{"compound": "rhombohedral Pd6Sr2SiB", "space_group": "R-3m", "method": "r2SCAN", "nearest-neighbour bond length d(Pd–B) [angstrom]": 2.12, "nearest-neighbour bond length d(Pd–Si) [angstrom]": 2.48, "nearest-neighbour bond length d(Sr–Pd) [angstrom]": 3.10}